DFT results

Compound; Space group; System; Theory; Remark; Surface energy σ [J m-2]
MnPd3Cu4; Immm; (114) surface; DFT (r2SCAN); -; 1.51
K2Si; No. 166; (01-12)-oriented surface; r²SCAN+rVV10; -; 0.26
niobium(II) sulfide (NbS); No. 187; (0001)-oriented surface; DFT (PBEsol); -; 1.27
Zn3RhMg2; No. 166; (10-11)-oriented surface; DFT (r2SCAN); -; 1.29
Zn2Au6Cu; No. 136; (100)-oriented surface; DFT (r2SCAN); -; 1.10
IrNiZr; No. 74; (001)-oriented surface, no spin; DFT (r2SCAN); -; 2.26
Co3Ta2Si; No. 194; (10-13)-oriented surface; DFT (r2SCAN); -; 2.85
Pt3Ac4Te; No. 38; (100)-oriented surface; DFT (r2SCAN); -; 0.61
Ag2TaNbO6; P4/mmm; (201) surface; DFT (r2SCAN); -; 1.02
Bi4TlNa; No. 63; (021)-oriented surface; r²SCAN+rVV10; perhaps lowered by a distortion; 0.38
chalcopyrite-type LiPN2; -; (110)-oriented surface; DFT (r2SCAN); -; 2.08
Ni3Gd4C5; No. 12; (111)-oriented surface; DFT (r2SCAN); -; 1.33
ZnFeMn2N; No. 123; (001)-oriented surface; DFT (r2SCAN); -; 1.58
ordered Mg0.125Zn0.875O; No. 8; (001)-oriented surface; DFT (r2SCAN); -; 1.14
Fe10OF19; Amm2; (015) surface; r²SCAN+U; -; 0.73
AlV5C2; No. 71; (001)-oriented surface; DFT (r2SCAN); -; 2.35